Calculated properties

Compound, Symmetry, Case, Theory, Remark, Result
amorphous indium-zinc oxide (1:1 In:Zn), -, "Zn atom (bonded to 4 O; 3.49 Å from the defect) at interstitial H (charge -1; as H on metal; nearest metals In at 1.8 Å, In at 2.7 Å, Zn at 2.9 Å, In at 2.9 Å and Zn at 3.5 Å)", HSE06 on r2SCAN geometries, such values missed their lab check; a learned potential made the glass; the structure isn't a minimum in HSE06; usually not the lowest form at this charge, electric quadrupole interaction constant C_Q(⁶⁷Zn) 25.6 MHz
the reaction Si2Cl6* → SiCl2SiCl3* + Cl* on Si-terminated tetragonal MoSi2(112) precovered with 8.1 CO per nm², -, 1.24 nm² cell, rev-vdW-DF2, "this method missed its lab check on clean surfaces' barriers; the layer has a lower arrangement that the search missed; the surface itself rearranges; the layer rearranges into a lower form than its reference; may include a further rebuilding of the surface; only an estimate, as no saddle converged; the clean surface's value is doubtful; it binds differently on the clean surface", "TS energy shift, covered minus clean surface, gas-referenced 1.37 eV"
amorphous indium-gallium oxide (1:5 In:Ga), -, "O atom (bonded to 1 In and 3 Ga at 1.89 to 2.26 Å), defect-free, quenched sample 6", HSE06 on r2SCAN geometries, such values missed their lab check; a learned potential made the glass, ¹⁷O quadrupolar coupling constant C_Q 3.46 MHz
2-QL In2S3 film (α-In2Se3 prototype) with AbBcA–BaCcB stacking and an octahedral–octahedral interface, -, "under a vertical pressure of 2 GPa, sites lettered from the bottom, anions in capitals", rev-vdW-DF2, "not checked against measurements; a layer's own planes slip at some shifts, so it may keep its form only by symmetry", vertical distance between the nearest atomic planes of adjacent layers 2.622 Å; electrostatic potential of the top vacuum region relative to the bottom one 20.3 mV; interlayer C-mode frequency (rigid-layer approximation) 21.7 cm^-1; interlayer breathing frequency ωLB in the rigid-layer model 37.0 cm^-1; difference in mean electrostatic potential at the atomic sites (upper layer minus lower) 19.7 mV
"Ge(100)-(2×1), with one H on each dimer atom", -, "etch step (*Ge)2(*GeH)Ge• + C2F6(g) → (*Ge)2(*GeH)GeF + CF3(CF2)(g) (the dangling bond taking F from C2F6), 1.28 nm² cell", transition-state theory on HSE06-D3(BJ)//r2SCAN+rVV10, this method missed its lab check on barriers; semilocal DFT tends to lower or remove radicals' barriers, log10 of the forward rate per vacant site (s⁻¹) from the gas at a reactant partial pressure of 1 Torr and 25 °C -20.3; log10 of the forward rate per vacant site (s⁻¹) from the gas at a reactant partial pressure of 1 Torr and 250 °C -10.4; log10 of the forward rate per vacant site (s⁻¹) from the gas at a reactant partial pressure of 1 Torr and 600 °C -4.9; log10 of the rate constant in s⁻¹ for reaction from the adsorbed state at 25 °C -12.0; log10 of the rate constant in s⁻¹ for reaction from the adsorbed state at 250 °C -1.2
"O-deficient, Pr-doped monoclinic Hf0.5Zr0.5O2 (P21/c), 18.8% of cation sites holding Pr and 4.69% of O sites empty for charge neutrality", -, "stress-free, one quasi-random Hf13Zr13Pr6O61 cell", r2SCAN, not checked against measurements; the monoclinic phase is strongly distorted; 4f levels left out, calculated energy band gap (counting any defect levels) 4.1 eV
"initially bare Rh(111), after adsorbing 4.0 F per nm²", -, "reaction 1/2 F2(g) → F(surface), 0.75 nm² cell", RPBE//r2SCAN+rVV10, r2SCAN+rVV10 missed its lab check; r2SCAN+rVV10's magnetism here may be an artefact, mean ΔE_rxn from zero up to this coverage -2.22 eV; mean reaction energy between 1.3 nm⁻² and this coverage -2.23 eV
metal-ferroelectric-metal stack of (111)-oriented Pca2_1 Hf0.5Zr0.5O2 and Rh(111) electrodes at zero bias, -, "6 cation planes thick, ordered alloy, fcc Rh strained to fit the film, abrupt single-domain model, polarization counted from cubic fluorite, with 1/2 O removed for each outermost cation at its top interface, polarized away from the top interface, planes counted from the interface that the polarization points away from", r2SCAN+rVV10, not checked against measurements, layer-resolved out-of-plane cation–anion polar shift (cation layer 2) 0.18 Å; layer-resolved out-of-plane cation–anion polar shift (cation layer 3) 0.19 Å; layer-resolved out-of-plane cation–anion polar shift (cation layer 4) 0.19 Å; layer-resolved out-of-plane cation–anion polar shift (cation layer 5) 0.18 Å; layer-resolved out-of-plane cation–anion polar shift (cation layer 6) 0.24 Å
one Sr atom on free-standing monolayer 1H-WS2 with two neighbouring empty S columns, -, at the transition state for passing through, r2SCAN+rVV10, -, ΔE_def(sheet) 3.65 eV
exchange reaction ReF6(g) + AlI3(g) → ReF5I(g) + AlFI2(g), -, -, ωB97M-V//ωB97X-D3(BJ), not checked against measurements; strong spin-orbit coupling is left out, "relative enthalpy of the transition state at 298 K, doublet path, step 2/2, versus separated reactants -13.1 kJ mol⁻¹"
2H-MoTe2, P63/mmc, "interstitial W, in the growth that favours it most, with chemical potentials relative to the elements of 0 eV for W", r2SCAN+rVV10 with HSE06 band edges, a lower state may be missing; the defect may not keep this charge in a larger cell; not checked against measurements, defect formation energy at the valence band maximum (q = -2) 5.63 eV
amorphous indium-zinc oxide (5:1 In:Zn), -, "O atom (bonded to 4 In; 2.32 Å from the defect) at an O vacancy (charge +2; the missing O was bonded to 4 In; nearest metals In at 1.8 Å, In at 2.4 Å, In at 2.9 Å, In at 3.0 Å and Zn at 3.2 Å)", LAK on r2SCAN geometries, such values missed their lab check; a learned potential made the glass, ¹⁷O quadrupolar coupling constant C_Q -3.01 MHz
amorphous In-Ga-Zn-O (In:Ga:Zn = 2:1:2), -, "O atom (bonded to 2 In, 1 Ga and 1 Zn; 3.73 Å from the defect) at interstitial H (charge -1; as a hydroxyl; nearest metals Zn at 2.6 Å, Zn at 2.7 Å, In at 2.7 Å, Ga at 3.0 Å and Zn at 3.2 Å)", r2SCAN, "such values missed their lab check; a learned potential made the glass; it may ionize in a larger cell; metals trap two of the electrons, and in HSE06 such forms are almost never as stable as charge +1; includes a lasting rearrangement of the glass", ¹⁷O quadrupolar coupling constant C_Q -1.86 MHz; quadrupolar asymmetry 0.54
(-111)-oriented monoclinic HfO2 after surface hydroxylation (2.3 × 10¹⁴ terminal and 2.3 × 10¹⁴ bridging OH groups/cm²), -, "C atom (bonded to 2 H, N and C; one of 8 alike) of intact adsorbed Hf(NEt2)4, coverage 0.57 per nm²", r2SCAN+rVV10, "at best metastable, as a reacted form is lower", bond distance R(C–H) 1.10 Å; bond distance R(C–N) 1.45 Å; interatomic distance between bonded C atoms 1.53 Å; height relative to the topmost heavy atom of the surface before adsorption 2.5 Å
Mg_5/CH3–Si(111) (one CH3 on each top-layer Si atom), -, unreacted with the surface, PBEsol, "the same calculation in r2SCAN+rVV10 missed its lab check; a larger cell may hold a lower, longer shape; the flat form may be barely stable, or a saddle", "heaped or upright form energy, taken relative to the flat-lying form -0.65 eV"
AlH3(N(CH3)3) adsorbed on Al-terminated D023-ZrAl3(110), -, -, rev-vdW-DF2, "this method missed its lab check on binding energies; some starts fell apart, so it may be short-lived", harmonic Gibbs free energy of adsorption at 10 Pa and 200 °C -0.40 eV; harmonic Gibbs free energy of adsorption at 10 Pa and 300 °C -0.13 eV; harmonic Gibbs free energy of adsorption at 10 Pa and 400 °C 0.14 eV
TaC, No. 225, "Br_i diffusion, at rest Br takes a site of C and pushes that atom out, at the highest saddle for diffusion in three dimensions, Br next to 4 C and 4 Ta", r2SCAN, -, shortest Br-C interatomic distance 2.00 Å; shortest Br-Ta interatomic distance 2.32 Å; distance from Br to the nearest ideal C lattice site 1.47 Å; jump length of Br 1.50 Å
surface reaction SiH2I2* → SiH2I* + I* over Si-terminated CoSi2(111) with a preadsorbed cyclopentadienyl density of 4.0 per nm², -, 1.49 nm² cell, harmonic transition-state theory on RPBE//rev-vdW-DF2, "the layer has a lower arrangement that the search missed; a lower path may have been missed; no saddle, and the path may rise further", "log10 γ (reaction probability per gas-phase collision with the surface, no blocking by the layer, 300 °C) -24.5"
H-decorated N_O defect in the near-interface region of a-Al2O3 on bixbyite In2O3(001), -, 2.5 Å into the bixbyite In2O3 from interface 1, HSE06, one site in one model; the passivant doesn't stay bonded at the defect; its depth differs with its charge, M_tot (spin) for charge state +4 0.00 μB
4H-SiC, P63mc, "vanadium (V, which isn't a vacancy) on Si's site next to a vacancy of C, 4H polytype, charge +1, spin 1, on the hexagonal site of C and the hexagonal site of Si, about C3v symmetry, nucleus: V with 3 C at 2.01 to 2.02 Å, part of the defect and with the most spin", DD-PBE0 on HSE06 geometries, "transition-metal guests' couplings missed their lab check; the orbital term is left out, and may be large", isotropic part of the ⁵¹V A tensor -40.1 MHz; axial anisotropy (A∥ − A_iso)/2 of the ⁵¹V hyperfine tensor 3.70 MHz
the gas-phase protolysis Cu(dmap)2 + HI → Cu(dmap)I + Hdmap, -, "Hdmap: 1-dimethylamino-2-propanol, dmap: 1-dimethylamino-2-propoxide", PBE0-D3(BJ)//ωB97X-D3(BJ), the same calculation in ωB97M-V missed its lab check on transition metals' reaction enthalpies, enthalpy of reaction at 298 K -41.6 kJ mol⁻¹
a Si dangling bond (backed by three Si) near the interface of HfO2 on Si(001), -, "0.7 Å into the Si from interface 2, the lower (001) face of Si against HfO2, total charge 0, reaction: Si-H + H2O → Si-OH + H2", r2SCAN+rVV10, "one path at one site in one model; an end point may not be fully relaxed; more than one step, with one saddle converged; not checked against measurements", transition-state energy ETS referenced to the isolated neutral passivated dangling bond and H2O(g) -0.24 eV
bare anatase TiO2(101), -, "C atom (bonded to O and 2 C; one of 2 alike) of intact adsorbed acetylacetone (enol), coverage 0.86 per nm²", r2SCAN on r2SCAN+rVV10 geometries, "less sure, as electrons probably drifted into a level that the hole pulls down", "Bader charge on C in the core-hole state, including the charge of the hole -0.31 e; adsorbate Bader electron gain in the core-hole state (overstates charge transfer) 0.17"
amorphous In-Ga-Zn-O (In:Ga:Zn = 1:4:1), -, "O atom (bonded to 1 In and 2 Ga at 1.84 to 2.17 Å), defect-free, quenched sample 8", HSE06 on r2SCAN geometries, such values missed their lab check; a learned potential made the glass, ¹⁷O quadrupolar coupling constant C_Q 3.99 MHz
"SiMe3(NHSiMe3) adsorbed on hydroxylated wurtzite ZnO(0001), with 5.6 bridging OH per nm²", -, "coverage 0.92 per nm², intact", HSE06-D3//r2SCAN+rVV10, not checked against measurements; the slab has an unscreened polarization field; a bond of the surface opens, "energy of adsorption, negative when adsorption is favorable -1.12 eV"
"hydroxylated α-Al2O3(0001) (5.1 terminal OH/nm², 5.1 bridging OH/nm²)", -, "surface Al atom (bonded to 3 O, and to Cl of the adsorbate; 1.7 Å below the adsorbate-free surface's top heavy atom) beside reacted BCl3 (split into BCl2 (on O) and Cl (on Al)), coverage 0.73 per nm²", HSE06 ΔSCF on r2SCAN+rVV10 geometries, "its lab check passed, but had no case like this; other products may be lower", Al 2p3/2 CLS relative to the substrate component 0.01 eV
amorphous gallium-zinc oxide (1:2 Ga:Zn), -, "O atom (bonded to 1 Ga and 2 Zn; 2.94 Å from the defect) at an O vacancy holding one H (charge +1; as H on metal; the missing O was bonded to 1 Ga and 3 Zn; nearest metals Ga at 1.7 Å, Zn at 2.2 Å, Zn at 2.3 Å, Zn at 2.6 Å and Zn at 3.4 Å)", r2SCAN, "not checked against measurements; a learned potential made the glass; without the cell's charged background, about 0.2 eV higher per unit of positive charge; with the core hole its sign may differ", initial-state O 1s core-level binding energy shift relative to the O average in the defect-free film 0.26 eV; initial-state O 1s core-level shift (CLS) from the same atom's binding energy in the pristine structure -0.03 eV
amorphous indium-gallium oxide (2:1 In:Ga), -, "In atom (bonded to 5 O; 2.54 Å from the defect) at interstitial H (charge -1; as a hydroxyl; nearest metals In at 2.5 Å, In at 2.6 Å, In at 2.7 Å, Ga at 2.8 Å and Ga at 3.1 Å)", r2SCAN, "not checked against measurements; a learned potential made the glass; metals trap two of the electrons, and in HSE06 such forms are almost never as stable as charge +1; includes a lasting rearrangement of the glass; without the cell's charged background, about 0.2 eV higher per unit of positive charge; with the core hole its sign may differ", initial-state In 1s core-level binding energy shift relative to the In average in the defect-free film 0.51 eV; initial-state In 1s core-level shift (CLS) from the same atom's binding energy in the pristine structure 0.44 eV
[Ru(SO4)(OH)(H2O)4]⁻(aq), -, "octahedral, singlet, ligand bound by 1 sulfuryl O; ligand, in any protonation state: sulfate", ωB97M-V/SMD//B3LYP-D4 with no outer waters, -, WBO for the Ru–sulfuryl O bond of the ligand 0.32; Wiberg index W_Ru–OH 0.44; minimum Ru–water Wiberg bond order 0.23; greatest Ru–Ow Wiberg index among the water ligands 0.29
hydrogen interstitial (H_i) in a-In-Sn-Zn-O with In:Sn:Zn = 4:1:1, -, "Fermi level at the conduction band minimum, against ½H2", HSE06 (relaxed in HSE06), "a learned potential made the glass; not checked against measurements; some of its traps are shallow in r2SCAN, and may ionise in a larger cell", "std. dev. of formation energy over sites, q = -1 0.53 eV"
Hf0.5Zr0.5O2 on Si(001) with an interfacial SiO2 layer, -, "interstitial H (charge +1; 2.8 Å into the amorphous SiO2 from the SiO2/Hf0.5Zr0.5O2 interface nearest the channel's lower face; nearest its centre are H at 0.0 Å, O at 1.0 Å and O at 1.8 Å) in a stack", PBEsol on HSE06 geometries, atoms' shifts narrowly missed their lab check; one small model of the interface, initial-state contribution to the defect-induced O 1s binding-energy shift of an atom 1.0 Å from the defect's center 2.02 eV; initial-state contribution to the defect-induced O 1s binding-energy shift of an atom 1.8 Å from the defect's center 0.77 eV; initial-state contribution to the defect-induced Si 2p binding-energy shift of an atom 2.3 Å from the defect's center 0.81 eV; initial-state contribution to the defect-induced O 1s binding-energy shift of an atom 2.5 Å from the defect's center 0.52 eV; initial-state contribution to the defect-induced Si 2p binding-energy shift of an atom 2.7 Å from the defect's center 0.32 eV; initial-state contribution to the defect-induced O 1s binding-energy shift of an atom 2.7 Å from the defect's center 0.36 eV
intermediate in the aqueous oxidation of the Si-Si bond of SiH(NH2)2-SiH3 (a cluster model of silicon-rich nitride) by HO2⁻, -, "3 further explicit waters, etchant at 1 mol/L, multistep oxidation; at this point: adduct", B3LYP-D4/C-PCM, -, Si–Si distance to the leaving group 2.373 Å; Si–O bond distance (new bond) 1.904 Å; angle subtended at the central atom by the added group and the leaving group 85 degrees